First-principles data

[hybrid DFT (HSE06)] GaIn2P3 (space group P21), cadmium substituting for indium (site 2 of 2), 1 in 8 (remark: doubtful: it includes the strain energy of another functional's geometry): substitution energy = 1.42 eV
[DFT (r2SCAN)] MoTa2(10-10) slab (space group P-3m1), 11.9 Å film: surface energy per unit area = 2.96 J m-2